First-principles data

| crystal | space group | case | method | remark | result |
|---|---|---|---|---|---|
| WReO6 | Pmma | - | PBEsol | - | atomic volume 13.4 A^3/atom |
| elemental phosphorus | Cmce, #64 | - | PBE+D3(BJ) | - | N(E) within ~0.4 eV of EF 0.082 states/eV per atom |
| Cu3AsP2Cl2 | Fmm2 | at 1.5 GPa | PBE | - | N(E) within ~0.2 eV of EF 0.401 states/eV per atom |
| AgH4AsO4 | P2/m | - | MACE-MPA-0+D3(BJ) (machine-learned potential) | without LO-TO splitting | highest Γ-point phonon frequency 3676 cm-1 |